## ZnSnS2 (space group R-3m), on the lattice of ZnGeS2
PBEsol results
theoretical electronic band gap: 0.00 eV